Computed values

CH₃OH* → CH₃O* + H* on Ru(0001) precovered with 0.6 cymene nm⁻², 1.59 nm² cell, cymene: p-cymene
functional: harmonic transition-state theory on RPBE//rev-vdW-DF2
log10 of the forward rate coefficient in s⁻¹ at 200 °C: 7.1
log10 of the forward rate coefficient in s⁻¹ at 300 °C: 8.1
log10 of the forward rate coefficient in s⁻¹ at 400 °C: 8.8
log₁₀(k_−1/s⁻¹), reverse step, per site with θ = 1 for each reacting adsorbate, T = 300 °C: 4.0